Compound; Space group; Case; Functional; Remark; Result
TiRh2Ge2; I4/mmm; +2% biaxial strain in the (001) plane; PET-OMat-S (machine-learned potential); without LO-TO splitting; ω_max(Γ) 323 cm^-1
NaNbS2; P63/mmc; -; GGA-PBEsol; -; "elastic tensor component C33 143.8 GPa; elastic tensor component C44 43.90 GPa; Hill-averaged Poisson ratio 0.237; longitudinal sound speed in the polycrystalline material 5.992 km/s; v_t (polycrystal) 3.518 km/s; Debye characteristic temperature from elastic data 447.4 K"
CaVNiAs2; I-4m2; -; HSE; -; net magnetization 0.25 μ_B/atom
TaTi3S4Se4; P3m1; in the TaMo3S4Se4 lattice; LDA; -; average DOS within approximately ±0.4 eV of the Fermi level 0.550 states/eV per atom
V4N2PAs; P-6m2; -; MACE-MPA-0 (machine-learned potential); without LO-TO splitting; ω_max(Γ) 336 cm^-1
BaSrZnN2; I4mm; -; MS0; -; volume per atom 20.8 A^3/atom
MgLu2SiO6; R-3; -; r²SCAN; -; low-frequency dielectric constant 26.2
AgPt2Zn2Ga2; R-3m; -; GGA-PBEsol; -; formation enthalpy -0.41 eV per atom
ZrTiZn10; C2/m; -; LDA; -; average DOS within approximately ±0.4 eV of the Fermi level 0.428 states/eV per atom
Sc3AsS2Se4; Cm; uniaxial strain ε = +1.5% along [010]; HSE03; -; calculated direct gap E_g,dir 1.496 eV
SrAgGaN; P4/nmm; -; GGA-PBEsol; -; volume per atom 18.5 A^3/atom
NaCl2F; P4/mmm; -; HSE; -; calculated direct gap E_g,dir 3.224 eV
RbNaCd2P2; P4mm; on the lattice of RbNaMg2P2; DD-RSH-CAM; -; calculated direct gap E_g,dir 1.051 eV
GeSn4SeTe4; I4mm; -; GGA-PBEsol; doubtful: the gap is so narrow that the bands may be crossed or inverted; calculated direct gap E_g,dir 0.186 eV
Sc2BiAsO6; R3m; -; GGA-PBEsol; -; "elastic tensor component C13 48.74 GPa; elastic tensor component C33 107.6 GPa; elastic tensor component C44 22.48 GPa; Hill-averaged Poisson ratio 0.341; longitudinal sound speed in the polycrystalline material 4.945 km/s; v_t (polycrystal) 2.431 km/s"
TaW3Mo4; Pmmm; in the TaV3Mo4 lattice; GGA-PBEsol; -; calculated band gap 0.00 eV